Computed values

crystal  space group  case  functional  remark  result
3C-SiC  F-43m  Fe on Si's site  DD-RSH-CAM  less sure for a partly filled d or f shell; a charge may not be stable; this method missed its lab check  (2+/+) charge transition level above the VBM 0.02 eV; (2+/+) charge transition level below the CBM 2.43 eV
lead zirconium titanium oxide Pb2ZrTiO6  R3m, no. 160  substitutional cerium impurity at the lead site, 3a site, CN = 9 (O), d_avg = 2.77 Å  HSE06  less sure for a partly filled d or f shell; the host's gap is unsure; not checked against measurements  (2+/+) charge transition level above the VBM 1.10 eV; (2+/+) charge transition level below the CBM 2.83 eV; (+/0) charge transition level above the VBM 3.20 eV; (+/0) charge transition level below the CBM 0.73 eV
ferroelectric orthorhombic zirconium dioxide  -  In_Zr  HSE06  the host's gap may be too narrow; not checked against measurements  (+/−) charge transition level above the VBM 0.94 eV; (+/−) charge transition level below the CBM 4.59 eV
ordered Hf0.5Zr0.5O2  Pc  Co_Hf, net spin moment: 3 μB for charge -2, 2 μB for charge -3  r2SCAN  the host itself traps this carrier about as well; this method missed its lab check  (2−/3−) charge transition level above the VBM 4.25 eV; (2−/3−) charge transition level below the CBM 0.22 eV
IGZO  P2/m  v_Zn–W_In pair, ordered cations, ground-state configuration in each charge state  HSEsol  not checked against measurements  (2+/+) charge transition level above the VBM 0.27 eV; pressure coefficient of the (+2/+1) charge transition level with respect to the valence band edge -23 meV/GPa; shift per unit pressure of the (+2/+1) trap depth measured from the conduction band edge, EC − ET 46 meV/GPa
rutile GeO2  P42/mnm  Al on Ge's site  r2SCAN with HSE06 band edges + a polaron self-interaction correction  the host's gap may be too narrow; this method missed its lab check  (0/−) charge transition level above the VBM 0.68 eV; (0/−) charge transition level below the CBM 3.07 eV
β-gallium(III) oxide  C2/m  Mg_Ga, most favourable atomic arrangement for each defect charge  HSEsol  not checked against measurements  (+/0) charge transition level above the VBM 0.36 eV; pressure coefficient of the (+1/0) charge transition level with respect to the valence band edge -11 meV/GPa; shift per unit pressure of the (+1/0) trap depth measured from the conduction band edge, EC − ET 55 meV/GPa
alpha-aluminum oxide  R-3c  Ru_Al  G0W0@r2SCAN + r2SCAN relaxation energies  less sure for a partly filled d or f shell; a charge may not be stable; an unsure finite-size correction; the host's gap may be too narrow; not converged with the cell's size; not checked against measurements  (−/5−) charge transition level above the VBM 8.57 eV
Nb_Ti defect in a free-standing TiS3 monolayer  -  -  r2SCAN+rVV10  such values missed their lab check  (+/0) charge transition level above the VBM 0.10 eV; (+/0) charge transition level below the CBM 0.42 eV; absolute (+1/0) transition level (vacuum level = 0) -5.49 eV
Ta on Pt's site in free-standing monolayer 1T-PtSe2  -  -  HSE06  such values missed their lab check  (+/0) charge transition level above the VBM 1.06 eV; (+/0) charge transition level below the CBM 0.92 eV; absolute (+1/0) transition level (vacuum level = 0) -5.08 eV
fluorite calcium fluoride  -  B_F  r2SCAN with HSE06 band edges  the host's gap may be too narrow  (2+/+) charge transition level above the VBM 5.98 eV; (2+/+) charge transition level below the CBM 3.46 eV; (+/0) charge transition level above the VBM 6.31 eV; (+/0) charge transition level below the CBM 3.14 eV; (0/−) charge transition level above the VBM 6.90 eV; (0/−) charge transition level below the CBM 2.55 eV
Si substituting for W in free-standing monolayer 2H-WS2  -  -  dielectric-dependent range-separated hybrid r2SCAN  such values missed their lab check  (−/2−) charge transition level above the VBM 2.43 eV; (−/2−) charge transition level below the CBM 0.50 eV; absolute (-1/-2) transition level (vacuum level = 0) -4.00 eV
zinc-blende GeSi  F-43m  Sr on Ge's site  DD-RSH-CAM  a charge may not be stable; not converged with the cell's size  (−/2−) charge transition level above the VBM 0.77 eV; (−/2−) charge transition level below the CBM 0.23 eV
Ru substituting for Mo in free-standing monolayer 2H-MoTe2  -  -  r2SCAN+rVV10  such values missed their lab check  (2+/+) charge transition level above the VBM -0.31 eV; (2+/+) charge transition level below the CBM 1.49 eV; absolute (+2/+1) transition level (vacuum level = 0) -5.39 eV; (+/0) charge transition level above the VBM 0.37 eV; (+/0) charge transition level below the CBM 0.80 eV; absolute (+1/0) transition level (vacuum level = 0) -4.71 eV
YAG (YAG)  -  As_O  DD-RSH-CAM  the host's gap may be too wide; this method missed its lab check  (3+/+) charge transition level above the VBM 4.21 eV; (3+/+) charge transition level below the CBM 3.88 eV; (+/0) charge transition level above the VBM 4.82 eV; (+/0) charge transition level below the CBM 3.27 eV; (0/−) charge transition level above the VBM 5.09 eV; (0/−) charge transition level below the CBM 3.00 eV
ferroelectric LiTaO3  R3c  B on Ta's site  r2SCAN with HSE06 band edges  the carriers may be the host's own; a charge may not be stable; the host's gap is unsure; the carriers probably lie mostly on the host's atoms  (4+/3+) charge transition level above the VBM 0.34 eV; (4+/3+) charge transition level below the CBM 5.10 eV
CuAu-I ordered In0.5Ga0.5As  -  v_In, ordered alloy, ground-state structure in each charge state  HSE06  not checked against measurements  (−/2−) charge transition level above the VBM 0.46 eV; pressure coefficient of the (-1/-2) charge transition level with respect to the valence band edge 3 meV/GPa; shift per unit pressure of the (-1/-2) trap depth measured from the conduction band edge, EC − ET 101 meV/GPa
gallium antimonide  -  C_Ga  DD-RSH-CAM  an unsure finite-size correction; a lower state may be missing; spin-orbit coupling matters here, and is left out; this method missed its lab check  (+/0) charge transition level above the VBM 0.39 eV; (+/0) charge transition level below the CBM 0.62 eV; (0/−) charge transition level above the VBM 0.66 eV; (0/−) charge transition level below the CBM 0.35 eV
hafnia  Pca21  H_i–Al_Hf pair, most favourable atomic arrangement for each defect charge  DD-r2SCAN  not checked against measurements  (0/2−) charge transition level above the VBM 4.89 eV; pressure coefficient of the (0/-2) charge transition level with respect to the valence band edge 8 meV/GPa; shift per unit pressure of the (0/-2) trap depth measured from the conduction band edge, EC − ET 3 meV/GPa
2H-tungsten diselenide  -  Mn_i  HSE06  a lower state may be missing; less sure for a partly filled d or f shell; this method missed its lab check  (2+/+) charge transition level above the VBM 1.01 eV; (2+/+) charge transition level below the CBM 0.50 eV
diamond (carbon)  -  Pt_C  HSE06  not converged with the cell's size; spin-orbit coupling matters here, and is left out; less sure for a partly filled d or f shell; the host's gap may be too narrow  (0/−) charge transition level above the VBM 3.73 eV; (0/−) charge transition level below the CBM 1.57 eV
a vacancy of Mo beside a vacancy of S in free-standing monolayer 2H-MoS2  -  -  r2SCAN+rVV10+SOC  such values missed their lab check  (−/2−) charge transition level above the VBM 2.02 eV; (−/2−) charge transition level below the CBM -0.30 eV; absolute (-1/-2) transition level (vacuum level = 0) -4.10 eV
α-aluminium fluoride  R-3c  Cl_F  HSE06  the host's gap may be too narrow  (+/0) charge transition level above the VBM 2.29 eV; (+/0) charge transition level below the CBM 8.24 eV
an adatom of O on free-standing monolayer 1T-HfS2  -  -  r2SCAN+rVV10+SOC  the same atoms are lower as another defect; one charge is never the lowest in HSE06 (negative U); such values missed their lab check  (2+/+) charge transition level above the VBM -0.36 eV; (2+/+) charge transition level below the CBM 1.92 eV; absolute (+2/+1) transition level (vacuum level = 0) -7.00 eV
indium phosphide  -  Li_In, net spin moment: 1 μB for charge -1, 0 μB for charge -2  DD-r2SCAN  -  (−/2−) charge transition level above the VBM 0.36 eV; (−/2−) charge transition level below the CBM 1.11 eV
h-boron nitride  -  C_N  HSE06  a charge may not be stable; the host's gap may be too narrow; not checked against measurements  (+/0) charge transition level above the VBM 0.11 eV; (+/0) charge transition level below the CBM 5.40 eV
beta-silicon nitride  -  Ge_N, N site with 3 Si ligands, mean bond length 1.73 Å, net spin moment 1 μB when the charge is 0 and 0 μB when it is -1, metastable geometry at charge -1  HSE06  one charge is never the lowest (negative U)  (0/−) charge transition level above the VBM 4.17 eV; (0/−) charge transition level below the CBM 1.60 eV
gallium arsenide  -  Ba_Ga  G0W0@r2SCAN + r2SCAN relaxation energies  not converged with the cell's size; spin-orbit coupling matters here, and is left out; not checked against measurements  (+/0) charge transition level above the VBM 0.39 eV
hexagonal La2O3  P-3m1  C on O's site, on the 1a site with 6 La + 6 O neighbours at a mean 2.94 Å  DD-RSH-CAM  r2SCAN misplaces the host's 4f levels; the host's gap may be too wide  (−/2−) charge transition level above the VBM 4.39 eV; (−/2−) charge transition level below the CBM 1.89 eV
monolayer 2H-MoSe2:V (free-standing), V on the Mo site with an adjacent vacancy of Se  -  -  r2SCAN+rVV10+SOC  such values missed their lab check  (+/0) charge transition level above the VBM -0.25 eV; (+/0) charge transition level below the CBM 1.71 eV; absolute (+1/0) transition level (vacuum level = 0) -5.73 eV; (0/−) charge transition level above the VBM 0.55 eV; (0/−) charge transition level below the CBM 0.92 eV; absolute (0/-1) transition level (vacuum level = 0) -4.93 eV
YAl3N4  Cm  C_Y, alloy with an ordered atomic arrangement  DD-RSH-CAM  this method missed its lab check  (+/−) charge transition level above the VBM 3.46 eV; (+/−) charge transition level below the CBM 0.81 eV
Br_Te defect in a free-standing GaTe monolayer  -  -  HSE06  such values missed their lab check  (+/0) charge transition level above the VBM 1.48 eV; (+/0) charge transition level below the CBM 0.69 eV; absolute (+1/0) transition level (vacuum level = 0) -4.25 eV; (0/−) charge transition level above the VBM 1.76 eV; (0/−) charge transition level below the CBM 0.42 eV; absolute (0/-1) transition level (vacuum level = 0) -3.97 eV